DFT results

We ran r2SCAN meta-GGA on Ta₃W₂PdSb (I4/mmm) and found that its magnetization M is 0.0 Bohr magnetons per atom.
We ran r2SCAN+rVV10 on GdAg8In7Te12Se4 (P1) (remark: the magnetic order is undecided) and found that its magnetization M is 0.2 Bohr magnetons per atom.
We ran r2SCAN meta-GGA on CoNiBeAl (F-43m) and found that its magnetization M is 0.0 Bohr magnetons per atom.
When LiPtRhO₄ (P2/m) is calculated with r2SCAN meta-GGA, the magnetization M is 0.0 Bohr magnetons per atom.
When Rb₂HgSe₂ (I4/mmm) is calculated with r2SCAN+rVV10, the magnetization M is 0.0 Bohr magnetons per atom.
When BaZn₂B₃As₂N₃ (P321) is calculated with r2SCAN meta-GGA, the magnetization M is 0.0 Bohr magnetons per atom.
We ran r2SCAN+rVV10 on Cd₂SnGeN₄ (Pc) and found that its magnetization M is 0.0 Bohr magnetons per atom.
We ran r2SCANh on Sr₅Ag₆Hg(AsO₄)₆ (P-1) and found that its magnetization M is 0.0 Bohr magnetons per atom.
We ran HSE06 hybrid DFT on Ba₃HfO₅ (I4/mcm) and found that its magnetization M is 0.0 Bohr magnetons per atom.
We ran r2SCAN meta-GGA on ZrSn2 (Fddd) and found that its magnetization M is 0.0 Bohr magnetons per atom.
When K4Ta2Se9 (P21/c) is calculated with r2SCAN meta-GGA, the magnetization M is 0.0 Bohr magnetons per atom.
When RhPtGe (F-43m) is calculated with r2SCAN meta-GGA, the magnetization M is 0.0 Bohr magnetons per atom.
We ran r2SCAN+rVV10 on Ba₂BeSb₂ (Ibam) and found that its magnetization M is 0.0 Bohr magnetons per atom.
When (C₂H₆)(S₁₂) (R-3m) is calculated with r2SCAN+rVV10, the magnetization M is 0.0 Bohr magnetons per atom.
When Re7CN2 (P-6m2) is calculated with r2SCAN meta-GGA, the magnetization M is 0.0 Bohr magnetons per atom.
We ran r2SCAN+rVV10 on KNa₃Ge₁₂P₁₂ (P4/m) and found that its magnetization M is 0.0 Bohr magnetons per atom.
When Rb₄Li₄Cu₂Ga₂Se₅S₃ (C2) is calculated with r2SCAN meta-GGA, the magnetization M is 0.0 Bohr magnetons per atom.
When BaLa₃Sb₂ (P4/nmm) is calculated with r2SCAN+rVV10 (remark: the magnetic order is undecided), the magnetization M is 0.4 Bohr magnetons per atom.
We ran r2SCAN+rVV10 on Ba₃Ge₄Te (I4/mcm) and found that its magnetization M is 0.0 Bohr magnetons per atom.
When Ba₃Sr₃Be₂O₈ (R32) is calculated with PBE0, the magnetization M is 0.0 Bohr magnetons per atom.
We ran r2SCAN+D4 on 1T-TiTe₂ (P-3m1) and found that its magnetization M is 0.0 Bohr magnetons per atom.
We ran r2SCAN+U on Zn₃Mn₂Ta₆O₂₀ (P1) and found that its magnetization M is 0.0 Bohr magnetons per atom.
When ordered Mg₀.₂₅Zn₀.₇₅ (P6₃/mmc) is calculated with r2SCAN+rVV10, the magnetization M is 0.0 Bohr magnetons per atom.
When CsSc₁₉C₁₄ (I4/m) is calculated with r2SCAN meta-GGA, the magnetization M is 0.1 Bohr magnetons per atom.